Simulation summary

Within DFT (PBE), Heusler Pd2MnSb [Fm-3m, no. 225] is found to have a density of 9.545 g/cm³, a mean distance to the nearest neighbour of 2.802 Å, a lattice constant a of 6.472 Å and a mean distance from the Pd site to its 8 nearest neighbours of 2.802 Å. Experiment gives it a = 6.424 Å (L2_1).
Within DFT (PBEsol), ThSbSe [P4/nmm, no. 129] is found to have a volume of 25.8 Å³/atom.
WGeSi [I4mm] (-3% biaxial strain in the (001) plane) was studied in TPSS, where its density of states within about 0.2 eV of the Fermi level equals 0.188 states/eV per atom and its mean Fermi velocity equals 5.212 10⁵ m/s.
Within DFT (PBE), CdCoPr4 [F-43m, no. 216] is found to have a volume of 28.6 Å³/atom.